Calculated properties

r2SCAN+D4 run on HgLuSeI (space group Cmcm) (remark: or more) finished: electron mass in the heaviest direction = 50 mₑ, hole mass in the heaviest direction = 50 mₑ
r2SCAN+rVV10 run on LaI₅ (space group P2₁2₁2) (remark: or more) finished: electron mass in the heaviest direction = 50 mₑ